First-principles data

Formula & Space group & System & Method & Remark & Result \\
\hline
the aqueous oxidation of the Ge-H bond of Ge(GeH3)3-H (a cluster model of germanium) by H2O2 with F⁻ & - & 3 further explicit waters, etchant at 1 mol/L, its parts already together, one-step oxidation & ωB97M-V/SMD//B3LYP-D4 & this method missed its lab check; B3LYP-D4 and ωB97M-V disagree, so the saddle may be misplaced; probably too high, as this functional overestimates saddles with a long O-O bond; ωB97M-V's barriers for Ge and SiGe are far above those from measured etch rates & Gibbs free energy barrier at 25 °C (largest rise from the reactants or any preceding minimum) 156.4 kJ mol⁻¹; log10 of the Eyring rate constant per bond (s⁻¹) at 25 °C and 1 M preassociated etchant -14.6 \\
β-Ga$_2$O$_3$ & #12 & nearest-neighbor Zn$_{\mathrm{Ga}}$–Ti$_{\mathrm{Ga}}$ pair, charge 0, on the Ga site with 6 O at 1.94 to 2.07 Å, atom: Zn with 6 O at 1.98 to 2.26 Å, part of the defect & HSE06 ΔSCF on r²SCAN geometries & such values missed their lab check, which had only other elements & Zn 2p core-level binding energy shift relative to substitutional Zn on the Ga site in charge state -1 0.64 eV \\
Si$_{0.5}$Ge$_{0.5}$(100)-(2×1):H (one H per dimer atom) & - & etch step (*Ge)(*GeH)(*Si)Si(OH) + H2O(g) + H2O(g) → (*Ge)(*Si)Si(OH)2 + *GeH2 + H2O(g) (H2O breaking the Si-Ge dimer bond, with a second H2O as the proton's relay), at the Si that starts bonded to O at 1.66, Si at 2.36, Ge at 2.40 and Ge at 2.46 Å, whose 2.46 Å bond breaks, 1.22 nm² cell & RPBE//r²SCAN+rVV10 & not checked against measurements; one random arrangement of the alloy & total adsorption energy of the two co-adsorbed reactants (negative for exothermic adsorption) -0.37 eV; relative energy of the separated products (separated reactants = 0) -0.38 eV; reaction energy from separated reactants to adsorbed products -0.36 eV; desorption energy of the gas-phase product -0.02 eV \\
α-As$_2$Se$_3$ & - & Ba$_{\mathrm{As}}$, on the 4e site with 3 Se neighbours at a mean 2.42 Å & r²SCAN+rVV10 & - & QTAIM charge of the Ba atom with the defect in the +1 charge state 1.46 e; QTAIM charge of the Ba atom with the defect in the -1 charge state 1.40 e \\
B4 ZnO & - & Ir$_{\mathrm{Zn}}$, charge 0, spin 3/2, about C3v symmetry, nucleus: Ir with 4 O at 2.13 to 2.15 Å, part of the defect and with the most spin & HSE06 & transition-metal guests' couplings missed their lab check; the orbital term is left out, and may be large; the isotropic part lacks core polarization; in a test radical the isotropic part was over 25% off the all-electron value & anisotropic ¹⁹³Ir hyperfine constant b (A∥ = a + 2b) 0.92 MHz \\
Mo(N(CH3)2)4 adsorbed on Mo(321) precovered with 5.4 Al per nm² & - & 1.67 nm² cell & optB88-vdW//rev-vdW-DF2 & the same calculation in rev-vdW-DF2 missed its lab check on clean surfaces; an adsorbed state may be short-lived; the clean surface was searched harder than the layer & shift in adsorption energy vs. the clean surface (positive if weaker) 1.51 eV \\
Si$_{52}$N$_{56}$H$_{16}$ model of Si-rich a-SiN:H with 13% hydrogen content & - & reaction Si-H + H2 → Si-H + H2 of one molecule with one Si-H bond, at one 1.49 Å bond picked as typical, with the attacked Si bonded to 1 H, 1 N and 2 Si, and the leaving H to 1 Si, at the transition state & r²SCAN+rVV10 & the glass is a bond-switching model; other bonds change too & ν$_{imag}$ (rest of the glass frozen) 1307 cm⁻¹; r(Si_attacked–H_leaving) 1.80 Å; Si–H distance (attacked atom to the molecule's attacking atom) 1.60 Å; H···H distance (attacking atom of the molecule to transferred atom) 1.11 Å; separation between the leaving and transferred hydrogen atoms 1.01 Å \\
tetragonal MoSi$_2$ & #139 & substitutional Mo on the Si sublattice paired with a single Si vacancy & r²SCAN & this method missed its lab check on diffusion in compounds; a lower path may exist; uses lower magnetic states in which it wasn't relaxed & c-axis migration barrier 3.23 eV \\